Simulation summary

transition-state theory on rev-vdW-DF2//r²SCAN+rVV10 run on aminated monoclinic HfO2(001) with 3.8 × 10¹⁴ cm⁻² bridging NH2 and 3.8 × 10¹⁴ cm⁻² bridging OH, reaction O-H* + Hf(NMe2)4 → O-Hf(NMe2)3* + HNMe2 (Hf(NMe2)4 = tetrakis(dimethylamido)hafnium), 1.06 nm² cell, gas at 10 Pa (remark: this method missed its lab check on sticking probabilities; a lower path may exist; crowded by its periodic images; the slab has a lower form) finished: E_a(from adsorbed state, 250 °C) in the Arrhenius rate law = 0.12 eV, log10 of the rate constant from the adsorbed state in s⁻¹ at 250 °C = 12.8, log10 of the back-reaction rate constant in s⁻¹ at 250 °C = 11.5, log10 of the reaction probability per impingement at T = 250 °C = -3.1
transition-state theory on rev-vdW-DF2//r²SCAN+rVV10 run on a-SiO2 slab with 4.1 surface OH per nm², (cyclopentadienyl)tris(dimethylamido)hafnium adsorbed on a full inhibitor layer of (dimethylamino)dimethyl(octyl)silane (bound by SiMe2(nOct)(NMe2) + H* → SiC10H23* + C2H7N; 2.8 per nm²), 1.45 nm² cell, gas at 10 Pa (remark: not checked against measurements; one patch of a glass that a learned potential made; the slab has a lower form; with estimated vibrations) finished: log10 θ_mol,eq (fractional, non-reactive) at 250 °C = -6.5
transition-state theory on rev-vdW-DF2//r²SCAN+rVV10 run on pristine (100) surface of TiN, reaction Mo(cht)(CO)3 → C10H7MoO3* + H* (by C-H scission, on the surface's metal atoms; Mo(cht)(CO)3 = tricarbonyl(cycloheptatriene)molybdenum) at a full inhibitor layer of aniline (bound by aniline → C6H6N* + ½ H2; 4.5 per nm²), 1.78 nm² cell, gas at 10 Pa (remark: not checked against measurements; from a constrained structure, not a true saddle; other bonds change too; with estimated vibrations) finished: E_a(from adsorbed state, 250 °C) in the Arrhenius rate law = 4.62 eV, log10 of the rate constant from the adsorbed state in s⁻¹ at 250 °C = -33.7, log10 of the reaction probability per impingement at T = 250 °C = -48.5
transition-state theory on r²SCAN+rVV10 run on bare Ru(0001) surface, reaction RuO4 → RuO3* + O* at a full inhibitor layer of (dimethylamino)dimethyl(octyl)silane (bound by SiMe2(nOct)(NMe2) → SiC12H28N* + ½ H2; 1.9 per nm²), less one molecule per cell,, 1.57 nm² cell, gas at 10 Pa (remark: not checked against measurements; the reference layer relaxed to a lower form; with estimated vibrations) finished: log10 of net reaction events per site per second at 150 °C, disregarding competing reactions = 4.3, log10 of net reaction events per site per second at 250 °C, disregarding competing reactions = 4.3, log10 of net reaction events per site per second at 350 °C, disregarding competing reactions = 4.2
transition-state theory on r²SCAN+rVV10 run on Cu(100) surface with a c(2×2) half layer of Cl in fourfold hollows, reaction HfCl4 → HfCl4 (which only trades Cl with the surface, and is left with no bond to it), 1.01 nm² cell, gas at 10 Pa (remark: this method missed its lab check on sticking probabilities; a product has no bond to the surface, and might desorb; the product can fall back, so it assumes a further step that takes 1 s) finished: log10 of net reaction events per site per second at 150 °C, disregarding competing reactions = -9.2, log10 of net reaction events per site per second at 250 °C, disregarding competing reactions = -8.8, log10 of net reaction events per site per second at 350 °C, disregarding competing reactions = -9.3, log10 of net reaction events per site per second at 450 °C, disregarding competing reactions = -9.6
r²SCAN+rVV10 run on W(110), with half a layer of O in threefold hollows (2×1), reaction Mo(CO)6 → Mo(CO)5* + CO*, 1.13 nm² cell finished: d_TS(Mo–C) of the bond cleaved in the reaction = 2.79 Å, TS imaginary frequency (lower bound) = 28 cm⁻¹, zero-point vibrational energy (ZPVE) correction to the transition-state energy vs separated reactants = -0.01 eV